Cd2TeSe [R3m] was studied in r²SCAN, where its net spin moment equals 0.00 μ_B/atom.